First-principles data

According to PBE0-D3(BJ)//ωB97X-D3(BJ), the gas-phase abstraction Ti(CH3CH(CH3)O)4 + CH3 → Ti(CH3CH(CH2)O)(CH3CH(CH3)O)3 + CH4 (remark: the same calculation in ωB97M-V missed its lab check on transition metals' reaction enthalpies) has a reaction enthalpy at 298 K of -10.8 kJ/mol. At the PW6B95-D3(BJ)//ωB97X-D3(BJ) level, the gas-phase reaction SiCl(CH3)(OCH3)2 + CH3OH → SiCl(OCH3)3 + CH4 shows a reaction enthalpy at 298 K of -111.6 kJ/mol. According to PBE0-D3(BJ)//ωB97X-D3(BJ), the exchange reaction WH2(CH3)4(g) + SiH4(g) → WH3(CH3)3(g) + SiH3CH3(g) (remark: not checked against measurements) has a reaction enthalpy at 298 K of -59.3 kJ/mol. According to PW6B95-D3(BJ)//ωB97X-D3(BJ), the gas-phase protolysis MoCp2Cl2 + HI → MoCp2ClI + HCl (remark: the same calculation in ωB97M-V missed its lab check on transition metals' reaction enthalpies) has a reaction enthalpy at 298 K of -26.0 kJ/mol. According to PW6B95-D3(BJ)//ωB97X-D3(BJ), the exchange reaction ReCl5(g) + Al(CH3)3(g) → Re(CH3)Cl4(g) + Al(CH3)2Cl(g) (remark: not checked against measurements; strong spin-orbit coupling is left out) has a reaction enthalpy at 298 K of -109.9 kJ/mol. According to CCSD(T)//ωB97X-D3(BJ), the exchange reaction Pt(CH3)F5(g) + Al(CH3)3(g) → Pt(CH3)2F4(g) + Al(CH3)2F(g) (remark: not checked against measurements; a large T1 diagnostic; a species has a lower, rearranged form; strong spin-orbit coupling is left out; a species is a high-lying triplet, not what would really form) has a reaction enthalpy at 298 K of -452.6 kJ/mol. According to PBE0-D3(BJ)//ωB97X-D3(BJ), the gas-phase protolysis NbF5 + CH3CH2OH → Nb(CH3CH2O)F4 + HF (remark: the same calculation in ωB97M-V missed its lab check on transition metals' reaction enthalpies) has a reaction enthalpy at 298 K of -1.4 kJ/mol. According to r²SCAN-D4//ωB97X-D3(BJ), the gas-phase ligand exchange Ta(N(CH3)2)5 + AlH(CH3)2 → TaH(N(CH3)2)4 + Al(N(CH3)2)(CH3)2 (remark: not checked against measurements) has a reaction enthalpy at 298 K of -31.4 kJ/mol. According to CCSD(T)//ωB97X-D3(BJ), the gas-phase protolysis Pt(CH3)2CpF + HF → Pt(CH3)CpF2 + CH4 (remark: the same calculation in ωB97M-V missed its lab check on transition metals' reaction enthalpies) has a reaction enthalpy at 298 K of 39.7 kJ/mol. According to PBE0-D3(BJ)//ωB97X-D3(BJ), the gas-phase insertion reaction of SiF2 with RuCl4 giving Ru(SiClF2)Cl3 (remark: the same calculation in ωB97M-V missed its lab check on transition metals' reaction enthalpies; a ground state's spin is unsure) has a reaction enthalpy at 298 K of -283.2 kJ/mol. According to CCSD(T)//ωB97X-D3(BJ), the exchange reaction WH3(O)F(g) + BH3(g) → WH4(O)(g) + BH2F(g) (remark: not checked against measurements) has a reaction enthalpy at 298 K of 49.3 kJ/mol. At the r²SCAN-D4//ωB97X-D3(BJ) level, the gas-phase reaction WCl5I + HI → WCl4I2 + HCl (remark: the same calculation in ωB97M-V missed its lab check on transition metals' reaction enthalpies) shows a reaction enthalpy at 298 K of 8.9 kJ/mol. According to ωB97M-V//ωB97X-D3(BJ), the gas-phase oxidative addition of CH3CH2I to Ir(Me-amd)(CO)2, giving Ir(Me-amd)(C2H5)I(CO)2 (Me-amd: N,N'-dimethylacetamidinate) (remark: this method missed its lab check on transition metals' reaction enthalpies; the path may end in a higher isomer of the product) has a reaction enthalpy at 298 K of -104.7 kJ/mol, a Gibbs energy of reaction at 100 °C and 1 bar of -33.0 kJ/mol, a Gibbs energy of reaction at 200 °C and 1 bar of -13.5 kJ/mol, a Gibbs energy of reaction at 300 °C and 1 bar of 5.8 kJ/mol and a Gibbs energy of reaction at 400 °C and 1 bar of 25.0 kJ/mol. According to ωB97M-V//ωB97X-D3(BJ), the gas-phase abstraction ReCl5 + CH3 → ReCl4 + CH3Cl (remark: this method missed its lab check on transition metals' reaction enthalpies; strong spin-orbit coupling is left out) has a reaction enthalpy at 298 K of -106.5 kJ/mol, a Gibbs energy of reaction at 100 °C and 1 bar of -114.5 kJ/mol, a Gibbs energy of reaction at 200 °C and 1 bar of -115.5 kJ/mol, a Gibbs energy of reaction at 300 °C and 1 bar of -116.0 kJ/mol and a Gibbs energy of reaction at 400 °C and 1 bar of -116.3 kJ/mol. According to r²SCAN-D4//ωB97X-D3(BJ), the gas-phase reaction Ru(C2H5)Cp(CO)2 + SiH3NHSiH3 → Ru(N(SiH3)2)Cp(CO)2 + C2H6 (second reactant: a molecular model of an imide bridge; surface modeled: silicon nitride) (remark: not checked against measurements) has a reaction enthalpy at 298 K of -11.7 kJ/mol. According to ωB97M-V//ωB97X-D3(BJ), the exchange reaction ReF6(g) + SiCl4(g) → ReClF5(g) + SiCl3F(g) (remark: not checked against measurements; strong spin-orbit coupling is left out) has a reaction enthalpy at 298 K of -39.8 kJ/mol, a Gibbs energy of reaction at 100 °C and 1 bar of -47.2 kJ/mol, a Gibbs energy of reaction at 200 °C and 1 bar of -49.0 kJ/mol, a Gibbs energy of reaction at 300 °C and 1 bar of -50.8 kJ/mol and a Gibbs energy of reaction at 400 °C and 1 bar of -52.5 kJ/mol. According to ωB97M-V//ωB97X-D3(BJ), the gas-phase reaction Ta(CH3)3Cl2 + PH3 → Ta(CH3)3(PH2)Cl + HCl (remark: this method missed its lab check on transition metals' reaction enthalpies) has a reaction enthalpy at 298 K of 144.3 kJ/mol, a Gibbs energy of reaction at 100 °C and 1 bar of 142.4 kJ/mol, a Gibbs energy of reaction at 200 °C and 1 bar of 141.0 kJ/mol, a Gibbs energy of reaction at 300 °C and 1 bar of 139.2 kJ/mol and a Gibbs energy of reaction at 400 °C and 1 bar of 137.3 kJ/mol. At the ωB97M-V//ωB97X-D3(BJ) level, the gas-phase reaction SiF2(NH2)2 + NH3 → SiF(NH2)3 + HF shows a reaction enthalpy at 298 K of 90.0 kJ/mol, a Gibbs energy of reaction at 100 °C and 1 bar of 91.8 kJ/mol, a Gibbs energy of reaction at 200 °C and 1 bar of 92.0 kJ/mol, a Gibbs energy of reaction at 300 °C and 1 bar of 92.0 kJ/mol and a Gibbs energy of reaction at 400 °C and 1 bar of 91.8 kJ/mol. At the ωB97M-V//ωB97X-D3(BJ) level, the gas-phase protolysis Pt(NH2)2F4 + NH3 → Pt(NH2)3F3 + HF (remark: this method missed its lab check on transition metals' reaction enthalpies; spin-contaminated; a species has a lower, rearranged form) shows a reaction enthalpy at 298 K of -33.1 kJ/mol, a Gibbs energy of reaction at 100 °C and 1 bar of -28.7 kJ/mol, a Gibbs energy of reaction at 200 °C and 1 bar of -27.4 kJ/mol, a Gibbs energy of reaction at 300 °C and 1 bar of -26.2 kJ/mol and a Gibbs energy of reaction at 400 °C and 1 bar of -25.1 kJ/mol. According to ωB97M-V//ωB97X-D3(BJ), the gas-phase oxidative addition Ru(cod)(CO)2 + H2O → RuH(cod)(OH)(CO)2 (cod: 1,5-cyclooctadiene) (remark: this method missed its lab check on transition metals' reaction enthalpies) has a reaction enthalpy at 298 K of -36.4 kJ/mol, a Gibbs energy of reaction at 100 °C and 1 bar of 21.7 kJ/mol, a Gibbs energy of reaction at 200 °C and 1 bar of 37.1 kJ/mol, a Gibbs energy of reaction at 300 °C and 1 bar of 52.3 kJ/mol and a Gibbs energy of reaction at 400 °C and 1 bar of 67.2 kJ/mol. According to ωB97M-V//ωB97X-D3(BJ), the homogeneous gas-phase step Cu(2,4-pentanedionate)2 + NH2 ⟶ Cu(CH3C(O)CHC(CH2)O)(2,4-pentanedionate) + NH3 (acac: acetylacetonate) (remark: this method missed its lab check on transition metals' reaction enthalpies) has a reaction enthalpy at 298 K of -51.1 kJ/mol, a Gibbs energy of reaction at 100 °C and 1 bar of -52.7 kJ/mol, a Gibbs energy of reaction at 200 °C and 1 bar of -53.4 kJ/mol, a Gibbs energy of reaction at 300 °C and 1 bar of -54.2 kJ/mol and a Gibbs energy of reaction at 400 °C and 1 bar of -55.1 kJ/mol. At the r²SCAN-D4//ωB97X-D3(BJ) level, the gas-phase insertion MoHCp(CO)3 + SiCl2 → Mo(SiHCl2)Cp(CO)3 (remark: the same calculation in ωB97M-V missed its lab check on transition metals' reaction enthalpies) shows a reaction enthalpy at 298 K of -208.7 kJ/mol. At the PBE0-D3(BJ)//ωB97X-D3(BJ) level, the gas-phase ligand exchange MoO(CH3)Cl3 + Al(CH3)3 → MoO(CH3)2Cl2 + Al(CH3)2Cl (remark: not checked against measurements) shows a reaction enthalpy at 298 K of -69.3 kJ/mol. According to PBE0-D3(BJ)//ωB97X-D3(BJ), the gas-phase reaction RuCl2(CO)3 + HCOOH → Ru(HCOO)Cl(CO)3 + HCl (remark: the same calculation in ωB97M-V missed its lab check on transition metals' reaction enthalpies) has a reaction enthalpy at 298 K of -30.6 kJ/mol.